crystal	case	theory	remark	mean initial-state Si 2p binding energy shift of 2 atoms at 3.5 Å from the defect centre, relative to the pristine crystal [eV]	mean initial-state Si 2p binding energy shift of 2 atoms at 3.7 Å from the defect centre, relative to the pristine crystal [eV]	mean initial-state Si 2p binding energy shift of 2 atoms at 3.8 Å from the defect centre, relative to the pristine crystal [eV]	initial-state chemical shift of the silicon 2p binding energy for one atom 4.7 Å from the centre of the defect, referenced to the perfect lattice [eV]	initial-state chemical shift of the silicon 2p binding energy for one atom 4.8 Å from the centre of the defect, referenced to the perfect lattice [eV]
silicon (Si)	(N$_\text{i}$–H$_\text{i}$) defect complex, charge 0	r2SCAN	such values missed their lab check; one k-point can split like atoms by about 0.3 eV; the frozen core may make Si's shifts 10 to 20% too large	0.07	0.06	-0.10	-0.14	-0.15